Simulation summary

Crystal  Symmetry  System  Method  Energy of substitution [eV]
tetragonal ordered Hf0.5Zr0.5N  P4/mmm  fluorine-for-nitrogen substitution (FN) (next to 2 Hf and 4 Zr), (001)-oriented, in-plane biaxial strain of +1%, 1 of 16 sites doped  DFT (PBEsol)  0.63